Simulation summary

crystal & symmetry & system & experiment & method & remark & result \\
\hline
V2Mo2S3Se5 & Pm & chromium substitutional on molybdenum (next to 4 S and 2 Se), site fraction 1/4 & - & r2SCAN+rVV10 & doubtful: the cells may be in different spin or electronic states, so their differences needn't come from the stated change & density of states N(E) averaged over approximately EF ± 0.4 eV 0.367 states/eV per atom; total spin moment ms of the cell 3.285 μB \\
SrBaGe2 & Pmc21 & (0 1 0) surface plane, slab thickness = 18.8 Å & - & HSE & doubtful: it includes the strain energy of another functional's geometry & surface energy γ 0.70 J m⁻² \\
NiSi & - & (001) film, about 8 Å thick, with Ti for the outermost Ni & - & GGA-PBEsol & - & density of states N(E) averaged over approximately EF ± 0.2 eV 0.694 states/eV per atom \\
MoV8Nb3 & P3m1 & tantalum substitutional on niobium (next to 4 Nb and 12 V), site fraction 1/9 & - & MACE-MPA-0 (machine-learned potential) & - & substitutional energy -0.15 eV \\
Al3Ga2As5 & Cm & (0 1 0) surface plane, slab thickness = 8.0 Å & - & HSE & - & calculated minimum direct band gap 2.063 eV \\
La2Pd4AuSb3 & C222 & Cd substituting for Sb (4-fold site), 1 in 9 & - & HSE & - & substitutional energy 1.10 eV \\
Sr2Ba2PBr5 & Immm & - & - & HSE & doubtful: two programs disagree under PBEsol & volume per atom 36.6 Å3/atom \\
Ga2In2N3As & Cm & - & - & rMS-RPBEl & - & density of states N(E) averaged over approximately EF ± 0.2 eV 0.108 states/eV per atom \\
hexagonal delafossite CuYO2 & - & tantalum substitutional on yttrium, 12.5% Ta doping & undoped CuYO2 (phase not stated): optical gap 3.5 eV & GGA-PBEsol & - & calculated width of the largest electronic gap close to EF 1.926 eV; calculated occupied-unoccupied gap 0.000 eV \\
SnMn2S6 & C2/m & 2D form, 1-layer-thick film & - & HISS & - & ionization energy 6.70 eV \\
Ga3Al2P2As3 & Cm & - & - & r2SCAN+D3(BJ) & - & calculated electronic band gap 1.68 eV \\
VTi2C & P63/mmc & (11-20) surface plane, slab thickness = 7.3 Å & - & HSEsol & - & density of states N(E) averaged over approximately EF ± 0.2 eV 0.398 states/eV per atom \\
MgAsTe2Br & C2/m & - & - & MACE-MPA-0 (machine-learned potential) & - & θD^el 147.5 K \\
titanium monoselenide & - & (11-20) surface slab, approximately 8 Å thick, with Te on the outermost Se sites & - & r²SCAN & - & E_vac − EF 4.11 eV \\
SnLi6Si2F18 & P3 & - & - & HSE & - & density ρ 3.254 g/cm3; average nearest-neighbour interatomic distance 1.813 Å; cell length a 8.422 Å; lattice parameter c 4.640 Å; mean Sn–neighbor distance (6 nearest neighbors) 1.965 Å; mean Si–neighbor distance (6 nearest neighbors) 1.693 Å \\
PtFeTi2 & P4/mmm & scandium substitutional on titanium, site fraction 1/16 & - & r²SCAN & - & substitutional energy 0.06 eV \\
gallium & Cmcm & (0 1 0) surface plane, slab thickness = 12.0 Å & Ga (Cmce): mean surface energy 0.767 J/m² (283 to 293 K) & GGA-PBEsol & - & surface energy γ 0.72 J m⁻² \\
GaMnMoN & P-3m1 & neutral antisite manganese on the gallium sublattice, pure-element reservoirs, 32-atom supercell & - & GGA-PBEsol & - & ΔEf 0.90 eV \\
Sn5InO3F3Br3 & P1 & two dopants in close proximity & - & DFT-LDA & doubtful: it includes the strain energy of another functional's geometry & pair interaction energy (negative = attractive) -0.288 eV \\
CrMnF5 & C2/c & gallium substitutional on manganese, site fraction 1/4 & - & DD-RSH-CAM & - & calculated occupied-unoccupied gap 2.473 eV; total spin moment ms of the cell 28 μB; maximum atom-resolved spin moment 4.459 μB \\
Zn4CdS2Te3 & Cm & (0 1 0) surface plane, slab thickness = 6.2 Å & - & HSE & - & average nearest-neighbour interatomic distance 2.417 Å; z_max − z_min of the slab's atomic positions 4.743 Å; minimum distance between any two atoms 2.266 Å \\
Mg5Sr & P4/mmm & potassium substitutional on strontium, site fraction 1/9 & - & DFT-LDA & doubtful & density of states N(E) averaged over approximately EF ± 0.4 eV 0.488 states/eV per atom \\
GaPt6Ta & P4/mmm & molybdenum substitutional on tantalum, site fraction 1/4 & - & r²SCAN & - & cell length a 3.946 Å; lattice parameter c 7.855 Å; avg. dopant–NN distance (12 neighbors) 2.773 Å; relative change in volume per atom -0.244 % \\
WFe4Al & F-43m & neutral Al-on-W antisite, 24-atom cell & - & MGGAC & - & density of states N(E) averaged over approximately EF ± 0.4 eV 0.602 states/eV per atom; spin polarization ratio near the Fermi energy 3.48 %; total spin moment ms of the cell 35.42 μB; maximum atom-resolved spin moment 2.483 μB \\